Task: estimate the PET-OMat-S (machine-learned potential) result for cubic Ba₂ScSbS₆ [Fm3̄m, cubic].
Answer: lowest q = 0 optical phonon frequency ν_opt (minus sign if imaginary) -101.6 1/cm

Task: estimate the PET-OMat-S (machine-learned potential) result for a sheet of HfSeTe (+6% biaxial strain in its plane).
Answer: lowest q = 0 optical phonon frequency ν_opt (minus sign if imaginary) 55.09 1/cm